According to HSE, an Al atom (bonded to 1 H at 1.77 Å and 4 O at 1.81 to 1.87 Å; bonded to the added H; 5.3 Å into the amorphous Al2O3 from the other interface) at interstitial H (charge -1; 4.7 Å into the amorphous Al2O3 from the interface) in a stack of amorphous HfO2 on amorphous Al2O3 (remark: one small model of the interface) has an aluminum partial atomic charge (IAO scheme, ground state) of 1.25 e.
According to HSE, an Al atom (bonded to 1 F at 1.74 Å and 4 O at 1.82 to 1.89 Å; bonded to the added F; 2.4 Å into the amorphous Al2O3 from the interface) at an As dangling bond (backed by two Ga and one In) with added F (charge 0; 0.3 Å into the amorphous Al2O3 from the interface) in a stack of Al2O3 on In0.5Ga0.5As(110) (remark: one small model of the interface; the alloy is an ordered stand-in; the passivant doesn't stay bonded at the defect; the defect has rebonded away from its first site) has an aluminum partial atomic charge (IAO scheme, ground state) of 1.36 e.